DFT results

Calculations on an interstitial O2 molecule in a-InGaZnO of composition In:Ga:Zn = 3:2:1 (charge -1, as a superoxide ion, with O bonded to In at 2.36 Å, In at 2.55 Å, and O bonded to Ga at 2.03 Å) with r²SCAN (remark: a learned potential made the glass) yield a O-O bond length of 1.321 Å, a highest harmonic wavenumber of the defect's atoms, with the host held of 1182 cm-1 and a mean Bader charge of that O of -0.41 e.
Calculations on O interstitial in amorphous InGaZnO4 (cooling rate 270 K/ps) (charge 0, as a peroxide ion, with O bonded to In at 2.17 Å, In at 2.23 Å, In at 2.24 Å, and O bonded to Ga at 1.90 Å, In at 2.25 Å) with r²SCAN (remark: a learned potential made the glass) yield a O-O bond length of 1.499 Å, a highest harmonic wavenumber of the defect's atoms, with the host held of 872 cm-1 and a mean Bader charge of that O of -0.70 e.
Calculations on self-trapped holes (a peroxide at charge +2) in amorphous In-Zn oxide (In:Zn = 1:3) (charge +2, as a peroxide ion, with O bonded to Zn at 1.93 Å, In at 2.23 Å, and O bonded to Zn at 2.12 Å, Zn at 2.15 Å, In at 2.21 Å) with r²SCAN (remark: a learned potential made the glass; the holes would rather be in the valence band) yield a O-O bond length of 1.501 Å, a highest harmonic wavenumber of the defect's atoms, with the host held of 832 cm-1 and a mean Bader charge of that O of -0.71 e.
With r²SCAN, we obtain for (O2)_i in a-In2O3 (charge -1, as a superoxide ion, with O bonded to In at 2.36 Å, In at 2.51 Å, and O bonded to In at 2.36 Å, In at 2.65 Å) (remark: a learned potential made the glass) a O-O bond length of 1.330 Å, a highest harmonic wavenumber of the defect's atoms, with the host held of 1144 cm-1 and a mean Bader charge of that O of -0.43 e.
Calculations on oxygen interstitial (O_i) in amorphous In-Ga oxide with In:Ga = 1:1 (charge 0, as a peroxide ion, with O bonded to Ga at 1.91 Å, In at 2.34 Å, and O bonded to In at 2.13 Å, In at 2.28 Å) with r²SCAN (remark: a learned potential made the glass) yield a O-O bond length of 1.488 Å, a highest harmonic wavenumber of the defect's atoms, with the host held of 871 cm-1 and a mean Bader charge of that O of -0.71 e.
With r²SCAN, we obtain for an interstitial O2 molecule in amorphous In-Ga-Zn oxide (In:Ga:Zn = 2:1:1) (charge 0, as a triplet O2 molecule, with O bonded to Zn at 2.43 Å, and O bonded to no metal) (remark: a learned potential made the glass) a O-O bond length of 1.211 Å, a highest harmonic wavenumber of the defect's atoms, with the host held of 1547 cm-1 and a mean Bader charge of that O of -0.05 e.
Calculations on an interstitial O2 molecule in amorphous In-Ga-Zn oxide (In:Ga:Zn = 10:1:1) (charge 0, as a triplet O2 molecule, with O bonded to In at 2.64 Å, and O bonded to no metal) with r²SCAN (remark: a learned potential made the glass) yield a O-O bond length of 1.208 Å, a highest harmonic wavenumber of the defect's atoms, with the host held of 1545 cm-1 and a mean Bader charge of that O of -0.07 e.
Calculations on an interstitial O2 molecule in a-InGaZnO of composition In:Ga:Zn = 2:3:1 (charge -1, as a superoxide ion, with O bonded to Ga at 1.97 Å, and O bonded to Ga at 2.12 Å) with r²SCAN (remark: a learned potential made the glass) yield a O-O bond length of 1.330 Å, a highest harmonic wavenumber of the defect's atoms, with the host held of 1108 cm-1 and a mean Bader charge of that O of -0.42 e.
With r²SCAN, we obtain for oxygen interstitial (O_i) in a-In-Ga-Zn-O with In:Ga:Zn = 2:1:3 (charge 0, as a peroxide ion, with O bonded to Zn at 1.99 Å, Zn at 2.01 Å, Zn at 2.41 Å, and O bonded to Zn at 2.05 Å, Zn at 2.18 Å, In at 2.27 Å) (remark: a learned potential made the glass) a O-O bond length of 1.501 Å, a highest harmonic wavenumber of the defect's atoms, with the host held of 827 cm-1 and a mean Bader charge of that O of -0.71 e.
Calculations on oxygen interstitial (O_i) in amorphous In-Zn oxide with In:Zn = 1:1 (charge 0, as a peroxide ion, with O bonded to Zn at 2.04 Å, In at 2.21 Å, Zn at 2.27 Å, and O bonded to Zn at 2.07 Å, In at 2.17 Å, Zn at 2.28 Å) with r²SCAN (remark: a learned potential made the glass) yield a O-O bond length of 1.484 Å, a highest harmonic wavenumber of the defect's atoms, with the host held of 870 cm-1 and a mean Bader charge of that O of -0.70 e.
With r²SCAN, we obtain for a self-trapped-hole peroxide center with net charge +2 in amorphous Ga-Zn mixed oxide ([Ga]:[Zn] = 1:1) (charge +2, as a peroxide ion, with O bonded to Ga at 1.89 Å, Ga at 2.15 Å, and O bonded to Zn at 2.08 Å, Zn at 2.13 Å, Zn at 2.17 Å) (remark: a learned potential made the glass; the holes would rather be in the valence band) a O-O bond length of 1.484 Å, a highest harmonic wavenumber of the defect's atoms, with the host held of 883 cm-1 and a mean Bader charge of that O of -0.71 e.
With r²SCAN, we obtain for an interstitial O2 molecule in a-InGaZnO of composition In:Ga:Zn = 1:1:2 (charge -2, as a peroxide ion, with O bonded to Zn at 2.01 Å, In at 2.32 Å, and O bonded to Zn at 2.02 Å, Zn at 2.07 Å, Ga at 2.15 Å, In at 2.52 Å) (remark: a learned potential made the glass) a O-O bond length of 1.497 Å, a highest harmonic wavenumber of the defect's atoms, with the host held of 857 cm-1 and a mean Bader charge of that O of -0.73 e.
With r²SCAN, we obtain for (O2)_i in a-Ga2O3 (charge -1, as a superoxide ion, with O bonded to no metal, and O bonded to Ga at 2.05 Å) (remark: a learned potential made the glass; in a larger cell the conduction band may take its electrons) a O-O bond length of 1.322 Å, a highest harmonic wavenumber of the defect's atoms, with the host held of 1177 cm-1 and a mean Bader charge of that O of -0.40 e.
Calculations on an interstitial O2 molecule in amorphous Ga-Zn oxide (Ga:Zn = 5:1) (charge -1, as a superoxide ion, with O bonded to Ga at 2.20 Å, and O bonded to Ga at 2.02 Å) with r²SCAN (remark: a learned potential made the glass) yield a O-O bond length of 1.316 Å, a highest harmonic wavenumber of the defect's atoms, with the host held of 1210 cm-1 and a mean Bader charge of that O of -0.39 e.
Calculations on interstitial O in amorphous In-Zn oxide (In:Zn = 1:2) (charge 0, as a peroxide ion, with O bonded to Zn at 2.05 Å, Zn at 2.05 Å, Zn at 2.09 Å, and O bonded to Zn at 2.04 Å, In at 2.19 Å) with r²SCAN (remark: a learned potential made the glass) yield a O-O bond length of 1.484 Å, a highest harmonic wavenumber of the defect's atoms, with the host held of 869 cm-1 and a mean Bader charge of that O of -0.71 e.
With r²SCAN, we obtain for oxygen interstitial (O_i) in a-In-Ga-Zn-O with In:Ga:Zn = 4:1:1 (charge 0, as a peroxide ion, with O bonded to In at 2.10 Å, In at 2.37 Å, and O bonded to In at 2.23 Å, In at 2.28 Å) (remark: a learned potential made the glass) a O-O bond length of 1.487 Å, a highest harmonic wavenumber of the defect's atoms, with the host held of 871 cm-1 and a mean Bader charge of that O of -0.70 e.
Calculations on amorphous In-Zn-O (In:Zn = 5:1) containing one interstitial O2 molecule (charge -2, as a peroxide ion, with O bonded to In at 2.26 Å, In at 2.26 Å, In at 2.51 Å, and O bonded to In at 2.13 Å, In at 2.43 Å) with r²SCAN (remark: a learned potential made the glass; in a larger cell the conduction band may take its electrons) yield a O-O bond length of 1.486 Å, a highest harmonic wavenumber of the defect's atoms, with the host held of 857 cm-1 and a mean Bader charge of that O of -0.72 e.
Calculations on amorphous In-Ga-O (In:Ga = 1:2) containing one interstitial O2 molecule (charge state 0, triplet O2, neither O atom bonded to a metal) with r²SCAN (remark: a learned potential made the glass) yield a O-O bond length of 1.205 Å, a highest harmonic wavenumber of the defect's atoms, with the host held of 1577 cm-1 and a mean Bader charge of that O of -0.05 e.
With r²SCAN, we obtain for oxygen interstitial (O_i) in amorphous In-Zn oxide with In:Zn = 1:5 (charge 0, as a peroxide ion, with O bonded to In at 2.16 Å, In at 2.21 Å, and O bonded to Zn at 1.97 Å, Zn at 2.00 Å) (remark: a learned potential made the glass) a O-O bond length of 1.491 Å, a highest harmonic wavenumber of the defect's atoms, with the host held of 856 cm-1 and a mean Bader charge of that O of -0.70 e.
Calculations on amorphous In-Zn-O (In:Zn = 2:1) containing one interstitial O2 molecule (charge -1, as a superoxide ion, with O bonded to In at 2.37 Å, In at 2.38 Å, and O bonded to In at 2.24 Å, In at 2.38 Å) with r²SCAN (remark: a learned potential made the glass) yield a O-O bond length of 1.316 Å, a highest harmonic wavenumber of the defect's atoms, with the host held of 1183 cm-1 and a mean Bader charge of that O of -0.42 e.
With r²SCAN, we obtain for oxygen interstitial (O_i) in amorphous Ga-Zn oxide with Ga:Zn = 2:1 (charge 0, as a peroxide ion, with O bonded to Ga at 1.92 Å, Zn at 1.96 Å, and O bonded to Ga at 1.87 Å) (remark: a learned potential made the glass; the holes would rather be in the valence band) a O-O bond length of 1.459 Å, a highest harmonic wavenumber of the defect's atoms, with the host held of 939 cm-1 and a mean Bader charge of that O of -0.69 e.
Calculations on an interstitial O2 molecule in a-InGaZnO of composition In:Ga:Zn = 4:2:3 (charge -1, as a superoxide ion, with O bonded to Zn at 2.10 Å, Zn at 2.17 Å, and O bonded to Zn at 2.05 Å, Zn at 2.48 Å) with r²SCAN (remark: a learned potential made the glass) yield a O-O bond length of 1.330 Å, a highest harmonic wavenumber of the defect's atoms, with the host held of 1124 cm-1 and a mean Bader charge of that O of -0.43 e.
Calculations on an interstitial O2 molecule in amorphous In-Ga-Zn oxide (In:Ga:Zn = 2:1:2) (charge -2, as a peroxide ion, with O bonded to Ga at 2.01 Å, Zn at 2.14 Å, and O bonded to Ga at 2.04 Å, In at 2.17 Å) with r²SCAN (remark: a learned potential made the glass) yield a O-O bond length of 1.462 Å, a highest harmonic wavenumber of the defect's atoms, with the host held of 922 cm-1 and a mean Bader charge of that O of -0.71 e.
With r²SCAN, we obtain for interstitial O in amorphous In-Ga-Zn oxide (In:Ga:Zn = 3:1:1) (charge 0, as a peroxide ion, with O bonded to In at 2.19 Å, In at 2.24 Å, and O bonded to Zn at 2.05 Å, In at 2.21 Å, In at 2.22 Å) (remark: a learned potential made the glass) a O-O bond length of 1.455 Å, a highest harmonic wavenumber of the defect's atoms, with the host held of 952 cm-1 and a mean Bader charge of that O of -0.71 e.